cubic Pt4NiU (F-43m) by hybrid DFT (HSE06) (remark: doubtful: it includes the strain energy of another functional's geometry) → enthalpy of mixing ΔH_mix from the F-43m end members UPt5 and UNi5 118.5 meV atom⁻¹